Computed values

Crystal; Symmetry; System; Theory; Result
tetragonal Sc2Cu2Sr3O5S2; I4/mmm, tetragonal; (103)-oriented surface, terminated by half a layer of Sr over S; r²SCAN; outward relaxation of surface Sr atoms relative to the slab center -0.49 Å
Zn7P10; Fdd2; N on P's site, site 16b at 0.04 0.44 0.86; r²SCAN with HSE06 band edges; "transition level ε(0/2-) measured from the VBM 2.02 eV; transition level ε(0/2-) measured down from the CBM 0.09 eV"